First-principles data

We ran PBEsol on YCuSi in P-6m2 and found that its resistivity ρ at 300 K is 31.4 uOhm cm.
We ran PBEsol on AlAg2 in Cmcm and found that its resistivity ρ at 300 K is 6.3 uOhm cm. In experiments on AlAg2 (P63/mmc), the resistivity is 29.7 μΩ cm (298 K).
When ZnMoZrHf in P4mm is calculated with PBEsol, the resistivity ρ at 300 K is 28.6 uOhm cm.
We ran PBEsol on LuZr3 in P-6m2 and found that its resistivity ρ at 300 K is 69.6 uOhm cm.